Formula & System & Theory & Remark & Thermochemical threshold energy at 0 K [eV] \\
\hline
the gas-phase dissociative ionization e⁻ + GaCp → Ga + Cp⁺ + 2 e⁻ & - & ωB97M-V//ωB97X-D3(BJ) & not checked against measurements & 11.92 \\
gas-phase dissociative electron attachment e⁻ + CuCp(CNMe) → Cu(CNMe) + Cp⁻ & CNMe: methyl isocyanide & PBE0-D3(BJ)//ωB97X-D3(BJ) & not checked against measurements & 1.93 \\
NbOCl$_2$ + Cl⁺ + 2e⁻ channel in the electron ionization of gas-phase NbOCl$_3$ & - & CCSD(T)//ωB97X-D3(BJ) & not checked against measurements; some of this molecule's thresholds have a large triples correction & 17.36 \\
gas-phase ion-pair formation e⁻ + CF3CHFCHF2 → CHF2CHF⁻ (as loosely held pieces) + CF3⁺ + e⁻ & parent molecule: 1,1,1,2,3,3-hexafluoropropane & PBE0-D3(BJ)//ωB97X-D3(BJ) & not checked against measurements & 11.18 \\